| Compound | Symmetry | Functional | Shear modulus [GPa] | Young modulus [GPa] |
|---|---|---|---|---|
| rhombohedral Ni3Zr8IrN8Se8 | #166 | r²SCAN | 56 | 147 |
| ZnNiP2S6 | P21 | r²SCAN+rVV10 | 23 | 57 |